Computed values

Formula & Symmetry & Theory & Result \\
\hline
Cu1 La2 Pt1 Si4 & Amm2, #38 & r2SCAN meta-GGA & volume 19.2 Å³/atom \\
CmPt$_2$ & Fd$\bar{3}$m, #227 & r2SCAN meta-GGA & ΔE$_f$ -1.12 eV/atom \\